DFT results

H1 Lu1 O1 Se1 (space group P2$_1$/m); DFT (r2SCAN); static dielectric constant ε$_0$ 12.8
LiTiRuSb (space group F-43m); DFT (PBEsol); static dielectric constant ε$_0$ 37.0